Calculations on the Si-Mg pair (SiC–MgSi) in 4H-carborundum (4H polytype, charge -1, spin 1/2, on the quasi-cubic site of C and the quasi-cubic site of Si, about C3v symmetry, nucleus: C with 4 Si at 1.88 to 1.89 Å, 4.26 Å from the atom with the most spin, mean of 3 alike) with DD-PBE0 on HSE06 geometries yield an isotropic ¹³C hyperfine coupling constant of 3.62 MHz, an axial component b of the carbon-13 hyperfine tensor (A∥ = a + 2b) of -0.16 MHz and a local spin population from Voronoi analysis of 0.002 electrons. With DD-PBE0 on HSE06 geometries, we obtain for Al on C's site next to O on C's site in C in Fd-3m (charge 0, spin 1/2, about Cs symmetry, nucleus: C with 3 C at 1.48 to 1.50 Å, with the most spin) an isotropic ¹³C hyperfine coupling constant of 135 MHz, an axial component b of the carbon-13 hyperfine tensor (A∥ = a + 2b) of 76.8 MHz and a local spin population from Voronoi analysis of 0.653 electrons.